DFT results

Formula; System; Theory; Remark; C_Q (e²qQ/h) of ¹⁷O [MHz]
amorphous InGaZnO4 of low density (5.24 g/cm³); "O atom (bonded to 3 In; 3.45 Å from the defect) at an O vacancy holding one H (charge -1; as H on metal; the missing O was bonded to 1 In and 2 Zn; nearest metals Zn at 1.9 Å, In at 2.4 Å, Zn at 2.8 Å, Ga at 3.2 Å and Ga at 3.4 Å)"; LAK on r2SCAN geometries; "such values missed their lab check; a learned potential made the glass; metals trap two of the electrons, and in HSE06 such forms are almost never as stable as charge +1"; 4.44